rhombohedral Ta$_{2}$GeC (space group R3m); hybrid DFT (HSE06) (remark: without LO-TO splitting); top optical phonon 647 cm⁻¹
tetragonal Ga$_{6}$AuLa (space group P4/mmm), at 15 GPa; DFT (PBEsol) (remark: without LO-TO splitting); top optical phonon 313 cm⁻¹
SrYB2O6 (space group R-3); hybrid DFT (HSE06) (remark: without LO-TO splitting); top optical phonon 1261 cm⁻¹
tetragonal Y$_{2}$SiSe (space group I4$_{1}$/amd); MACE-MPA-0 (machine-learned potential) (remark: without LO-TO splitting); top optical phonon 291 cm⁻¹